1. wurtzite AlN with La on 8.33% of the cation sites, stress-free, one quasi-random Al44La4N48 cell, lowest unconstrained path found for polarization reversal in 48 formula units: r2SCAN+rVV10 average volume per cation in the transition-state structure 22.74 Å³, transition-state c/a ratio 1.639, computed bandgap (at the transition state) 3.2 eV
2. wurtzite GaN with 8.33% Sc on the cation sublattice, (0001) film, biaxial strain ε = +1%, one quasi-random cation arrangement in a Ga₄₄Sc₄N₄₈ cell: r2SCAN+rVV10 V per cation 23.40 Å³, c/a lattice parameter ratio 1.593, average internal structural parameter u 0.3813, average biaxial film stress σ_f (compressive negative) 3.9 GPa
3. polar orthorhombic (Pca21) ZrO₂ with Y on 6.25% of the cation sites and Ta on 6.25% of the cation sites, (001) film, biaxial strain ε = +2%, one quasi-random cation arrangement in a Zr₂₈Y₂Ta₂O₆₄ cell: r2SCAN+rVV10 V per cation 35.00 Å³, ⟨δ_polar⟩ of the anions from fluorite sites 0.258 angstrom, average biaxial film stress σ_f (compressive negative) 7.7 GPa
4. wz-GaN:Mg,Si with 25% Mg and 25% Si as percentages of all cation sites, fully relaxed, single Ga₂₄Mg₁₂Si₁₂N₄₈ SQS: r2SCAN+rVV10 V per cation 22.00 Å³, c/a lattice parameter ratio 1.610, average internal structural parameter u 0.3791
5. wz-GaN:Mg,Hf with 8.33% Mg and 8.33% Hf as percentages of all cation sites, fully relaxed, single Ga₄₀Mg₄Hf₄N₄₈ SQS: r2SCAN+rVV10 V per cation 23.42 Å³, c/a lattice parameter ratio 1.607, average internal structural parameter u 0.3806
6. Ce-doped polar orthorhombic Hf₀.₅Zr₀.₅O₂ (Pca2₁) with Ce on 6.25% of cation sites, (111)-oriented film at +3% epitaxial strain, biaxial, one Hf₁₅Zr₁₅Ce₂O₆₄ special quasirandom structure, uniform switching through the Pbcm phase, oxygen ions passing through the cation planes: r2SCAN+rVV10 average volume per cation in the transition-state structure 34.56 Å³, computed bandgap (at the transition state) 2.2 eV
7. wurtzite AlN with 27.1% Sc on the cation sublattice, (0001) layer, 0% biaxial strain, one quasi-random Al₃₅Sc₁₃N₄₈ structure, lowest polarization-inversion path found with no constraint on the path, 48 formula units: r2SCAN+rVV10 average volume per cation in the transition-state structure 22.83 Å³, transition-state c/a ratio 1.567, computed bandgap (at the transition state) 3.3 eV
8. Ge-doped polar orthorhombic ZrO₂ (Pca2₁) with Ge on 3.12% of cation sites, fully relaxed, one Zr₃₁GeO₆₄ SQS, lowest unconstrained polarization switching pathway found for 32 f.u.: r2SCAN+rVV10 average volume per cation in the transition-state structure 33.97 Å³, computed bandgap (at the transition state) 4.6 eV
9. polar o-HfO₂ with 12.5% of the cations replaced by Al, placed by filling adjacent cation planes normal to its b axis in turn, and 3.12% of the O sites vacant for compensation, supercell of Hf₂₈Al₄O₆₂, σ_ij = 0 for all components: r2SCAN+rVV10 V per cation 32.54 Å³, ⟨δ_polar⟩ of the anions from fluorite sites 0.239 angstrom
10. monoclinic (P21/c) HfO2 with Ca on 6.25% of the cation sites and compensating vacancies on 3.12% of the O sites, clamped to the polar phase's (111) plane at +2% biaxial strain, in its own lowest orientation, one quasi-random Hf30Ca2O62 cell: r2SCAN+rVV10 V per cation 33.60 Å³, average biaxial film stress σ_f (compressive negative) -2.6 GPa
11. wurtzite Al₀.₇₅Sc₀.₂₅N with 16.7% Y on the cation sublattice, -2% biaxially strained (0001) film, disorder represented by a single Al₂₈Sc₁₂Y₈N₄₈ SQS, concerted polarization flip through the flat-layered hexagonal structure: r2SCAN+rVV10 average volume per cation in the transition-state structure 22.02 Å³, transition-state c/a ratio 1.435, computed bandgap (at the transition state) 1.7 eV
12. polar orthorhombic (Pca21) Hf0.5Zr0.5O2 with Ge on 6.25% of the cation sites and uncompensated vacancies on 1.56% of the O sites, stress-free, one quasi-random Hf15Zr15Ge2O63 cell, uniform polarization reversal with oxygen crossing the cation planes, through Pbcm: r2SCAN+rVV10 average volume per cation in the transition-state structure 32.74 Å³, computed bandgap (at the transition state) 3.2 eV
13. polar orthorhombic Hf₀.₅Zr₀.₅O₂ (space group 29) with cation-site Mg at 6.25% and compensating O vacancies on 3.12% of the O sublattice, (001) film, biaxial strain ε = 0%, one quasi-random cation arrangement in a Hf₁₅Zr₁₅Mg₂O₆₂ cell: r2SCAN+rVV10 V per cation 33.43 Å³, ⟨δ_polar⟩ of the anions from fluorite sites 0.242 angstrom, average biaxial film stress σ_f (compressive negative) 0.1 GPa
14. Pca2₁ ZrO₂, at zero stress: r2SCAN+rVV10 V per cation 33.89 Å³, ⟨δ_polar⟩ of the anions from fluorite sites 0.288 angstrom
15. t-ZrO₂:Sr (P42/nmc) with 3.12% Sr on the cation sublattice and 1.56% charge-compensating V_O on the O sublattice, in-plane cell vectors of the polar phase's (111) plane scaled by +3% biaxial strain, own orientation of lowest energy, one special quasi-random Zr₃₁SrO₆₃ cell: r2SCAN+rVV10 (remark: the tetragonal cell is distorted, and is tetragonal only on average) V per cation 34.95 Å³, average biaxial film stress σ_f (compressive negative) 3.9 GPa
16. antipolar orthorhombic (Pbca) Hf0.5Zr0.5O2 with Y on 12.5% of the cation sites, Ce on 6.25% of the cation sites and compensating vacancies on 3.12% of the O sites, stress-free, one quasi-random Hf13Zr13Y4Ce2O62 cell: r2SCAN+rVV10 V per cation 34.55 Å³
17. polar orthorhombic (Pca21) Hf0.5Zr0.5O2 with Ce on 12.5% of the cation sites, (111) film at 0% biaxial strain, one quasi-random Hf14Zr14Ce4O64 cell: r2SCAN+rVV10 V per cation 34.54 Å³, ⟨δ_polar⟩ of the anions from fluorite sites 0.265 angstrom, average biaxial film stress σ_f (compressive negative) 0.4 GPa
18. AlN:Sc (8.33 cat%), layered hexagonal structure with the layers fixed flat, pinned to the wurtzite polymorph's (0001) surface mesh, biaxial in-plane strain of +3%, cation disorder from a single Al₄₄Sc₄N₄₈ SQS: r2SCAN+rVV10 V per cation 19.39 Å³, c/a lattice parameter ratio 1.321, average biaxial film stress σ_f (compressive negative) -13.7 GPa
19. wurtzite ZnO with 25% Mg on the cation sublattice, the Mg atoms occupying only every other basal plane, lowest unconstrained ferroelectric switching pathway identified for 48 f.u., Zn₃₆Mg₁₂O₄₈ supercell, zero external stress: r2SCAN+rVV10 average volume per cation in the transition-state structure 23.88 Å³, transition-state c/a ratio 1.590, computed bandgap (at the transition state) 1.8 eV
20. zinc blende Al0.75Sc0.25N with Be on 18.8% of the cation sites and compensating vacancies on 6.25% of the N sites, stress-free, one quasi-random Al27Sc12Be9N45 cell: r2SCAN+rVV10 V per cation 21.37 Å³
21. wz-GaN:Mg,Nb with 4.17% Mg and 2.08% Nb as percentages of all cation sites, fully relaxed, one Ga₄₅Mg₂NbN₄₈ SQS, lowest unconstrained polarization switching pathway found for 48 f.u.: r2SCAN+rVV10 average volume per cation in the transition-state structure 23.36 Å³, transition-state c/a ratio 1.634, computed bandgap (at the transition state) 2.2 eV
22. wurtzite AlN with 8.33% Dy on the cation sublattice, fully relaxed, one Al₄₄Dy₄N₄₈ SQS, lowest unconstrained polarization switching pathway found for 48 f.u.: r2SCAN+rVV10 (remark: 4f levels left out) average volume per cation in the transition-state structure 22.20 Å³, transition-state c/a ratio 1.599, computed bandgap (at the transition state) 3.8 eV
23. Pca2_1 ZrO₂:(Gd,Si) with 12.5% Gd and 6.25% Si on the cation sublattice and 3.12% charge-compensating V_O on the O sublattice, fully relaxed, one Zr₂₆Gd₄Si₂O₆₂ SQS, lowest unconstrained polarization switching pathway found for 32 f.u.: r2SCAN+rVV10 (remark: the polar phase is strongly distorted; 4f levels left out) average volume per cation in the transition-state structure 34.38 Å³, computed bandgap (at the transition state) 3.4 eV
24. polar orthorhombic (Pca21) HfO2 with Ce on 6.25% of the cation sites, (001) film at +2% biaxial strain, one quasi-random Hf30Ce2O64 cell, uniform polarization reversal with the polar and spacer layers swapping roles: r2SCAN+rVV10 average volume per cation in the transition-state structure 34.77 Å³, computed bandgap (at the transition state) 2.4 eV